First-principles data

When MoNiPt in Pmmn is calculated with r²SCAN (remark: with spin-orbit coupling), the energy relative to competing phases is 54 meV per atom.